{"formula": "α-quartz GeO₂", "case": "vacancy–H defect pair (V_Ge–Hᵢ), charge -3, C1 symmetry, local vibrational mode: the 2nd highest of 3, a bend or wag of H across its bond to O", "xc": "r2SCAN", "harmonic wavenumber ν̃ [1/cm]": 1298, "harmonic mode frequency ω (72-site supercell, Brillouin zone sampled at one point) [1/cm]": 1292, "¹⁸O-labelled mode wavenumber in the harmonic approximation (label replacing one ¹⁶O at 1.05 Å from the H of the defect) [1/cm]": 1296}
{"formula": "H/Si(100)-(2×1) at 1 ML coverage (one H on each dimerized Si)", "case": "gain peak (mostly the symmetric C-H stretch of CH3 bonded to C) in the infrared difference spectrum (after less before, reacting groups only, field normal to the surface, 20 cm-1 line width) of the step Si-H* + Ru(EtCp)(dmpd) → Si-Ru(EtCp)* + Hdmpd (dmpd = 2,4-dimethylpentadienyl), computational cell 1.2 nm² in area", "xc": "r²SCAN+rVV10", "remark": "the product may have lower forms", "band position (harmonic approximation) [1/cm]": 3015}
{"formula": "monoclinic HfO2", "sg": "P21/c", "case": "Si on Hf's site next to W on Hf's site, charge +1, C1 symmetry, local vibrational mode: the 2nd highest of 2, mainly a stretch of O-Si", "xc": "PBEsol at r²SCAN's lattice", "remark": "its lab check passed, but had no case like this", "harmonic wavenumber ν̃ [1/cm]": 840}
{"formula": "bare Mo(110) surface", "case": "band of the C-C stretch of CH3 bonded to C (mixed with the bend of CH bonded to two C and O; rock of CH3 bonded to C; the higher in wavenumber of 2 such; one mode per cell) at the reacting site after the step AlMe2(OiPr) → AlMe(OiPr)* + Me*, computational cell 1.1 nm² in area", "xc": "rev-vdW-DF2", "remark": "such values missed their lab check in r2SCAN+rVV10; the product may have lower forms", "band position (harmonic approximation) [1/cm]": 1118}
{"formula": "Q³ α-cristobalite SiO₂(101) surface (4.9 SiOH nm⁻²)", "case": "band of the bend of OH bonded to Si (mixed with the Si-O stretch of OH bonded to Si; motion of the slab's own bonds; the 4th highest in wavenumber of 6 such; one mode per cell) at the reacting site before the step Si-O-H* + HfCl4 → Si-O-HfCl3* + HCl (earlier: SiCl4 binds at O-H and loses Cl as HCl, then H2O replaces the grafted group's Cl with OH, releasing HCl (three times)), computational cell 1.6 nm² in area", "xc": "rev-vdW-DF2", "remark": "such values missed their lab check in r2SCAN+rVV10", "band position (harmonic approximation) [1/cm]": 982}
{"formula": "β-Si₃N₄(0001) (NH₂: 6.0 nm⁻², NH: 6.0 nm⁻²)", "case": "band of the bend of NH bonded to two Si (mixed with the antisymmetric Si-N stretch of NH bonded to two Si; the 2nd highest in wavenumber of 3 such; one mode per cell) at the reacting site after the step N-H* + HfBr4 → N-HfBr3* + HBr, computational cell 1.5 nm² in area", "xc": "r²SCAN+rVV10", "remark": "such values missed their lab check in r2SCAN+rVV10; the product may have lower forms", "band position (harmonic approximation) [1/cm]": 1159, "harmonic frequency with H replaced by D [1/cm]": 1006}
{"formula": "MgO", "sg": "Fm-3m", "case": "B on Mg's site next to Sc on Mg's site, charge +2, Cs symmetry, local vibrational mode: the 2nd highest of 4", "xc": "r2SCAN", "remark": "its lab check passed, but had no case like this", "harmonic wavenumber ν̃ [1/cm]": 1144, "mode wavenumber in the harmonic approximation (defect B as B-10 rather than B-11) [1/cm]": 1186, "¹⁸O-labelled mode wavenumber in the harmonic approximation (label replacing one ¹⁶O at 1.41 Å from the B of the defect) [1/cm]": 1136}
{"formula": "H/Ge(100)-(2×1) at 1 ML coverage (one H on each dimerized Ge)", "case": "band of the skeletal bend at N bonded to two C and Ge (mixed with the motion of the slab's own bonds; skeletal bend at Ge bonded to three Ge and N; the lower in wavenumber of 2 such; one mode per cell) at the reacting site after the step Ge-H* + Hf(NEtMe)4 → Ge-NEtMe* + HfH(NEtMe)3, computational cell 1.3 nm² in area", "xc": "r²SCAN+rVV10", "remark": "the product may have lower forms", "band position (harmonic approximation) [1/cm]": 311, "harmonic frequency with H replaced by D [1/cm]": 279}
{"formula": "rhombohedral LaAlO3", "sg": "R-3c", "case": "Si on Al's site next to interstitial H, charge 0, C1 symmetry, local vibrational mode: the 2nd highest of 3", "xc": "RPBE at r²SCAN's lattice", "remark": "may depend on the cell's size and k-points", "harmonic wavenumber ν̃ [1/cm]": 1317}
{"formula": "aluminum arsenide (AlAs)", "case": "C–Si defect pair (C_As–Si_Al), charge 0, C3v symmetry, local vibrational mode: the highest of 5 found about its light atoms, mainly a stretch of Si-C", "xc": "RPBE at r²SCAN's lattice", "remark": "further local modes may be missing", "harmonic mode frequency ω (64-site supercell, Brillouin zone sampled at one point) [1/cm]": 641}
{"formula": "bare wurtzite-type ZnO(101̄0)", "case": "band of the Hf-Cl stretch of Cl bonded to Hf (mixed with the antisymmetric Zn-O stretch of O bonded to Hf and three Zn; one mode per cell) at the reacting site after the step HfCl4 → HfCl3* + Cl*, computational cell 1.3 nm² in area", "xc": "PBEsol", "remark": "such values missed their lab check in r2SCAN+rVV10; the product may have lower forms; less sure, as it couples to atoms that were held", "band position (harmonic approximation) [1/cm]": 381}
{"formula": "gallium nitride (GaN)", "case": "Be–F defect pair (Be_Ga–F_N), charge +1, Cs symmetry, local vibrational mode: the 3rd highest of 5, in a phonon gap", "xc": "PBEsol at r²SCAN's lattice", "remark": "its lab check passed, but had no case like this", "harmonic wavenumber ν̃ [1/cm]": 450}
{"formula": "2H-WS₂", "case": "Nb–H defect pair (Nb_W–Hᵢ), 2H polytype, at the measured lattice, charge 0, C2v symmetry, local vibrational mode: the 2nd highest of 5", "xc": "HSE06", "harmonic wavenumber ν̃ [1/cm]": 1602}
{"formula": "bare Ir(111)", "case": "band of the C-C stretch of CH bonded to two C and Ir (mixed with the bend of CH bonded to two C and Ir; skeletal bend at Ir bonded to two C and 9 Ir; the lower in wavenumber of 2 such; one mode per cell) at the reacting site before the step C5H5* + H* → CpH (earlier: CpH dissociates at a bond to H), 1.0 nm² cell", "xc": "PBEsol", "remark": "such values missed their lab check in r2SCAN+rVV10", "band position (harmonic approximation) [1/cm]": 970}
{"formula": "hexagonal La2O3", "sg": "P-3m1", "case": "Si on La's site next to interstitial H, charge -2, C1 symmetry, local vibrational mode: the 3rd highest of 5", "xc": "RPBE at r²SCAN's lattice", "remark": "the structure may be metastable in r2SCAN", "harmonic wavenumber ν̃ [1/cm]": 784}
{"formula": "4H-SiC", "case": "Ga–O defect pair (Ga_Si–Oᵢ), 4H polytype, charge 0, Cs symmetry, local vibrational mode: the highest of 2, mainly a stretch of C-O", "xc": "RPBE at r²SCAN's lattice", "harmonic wavenumber ν̃ [1/cm]": 1259}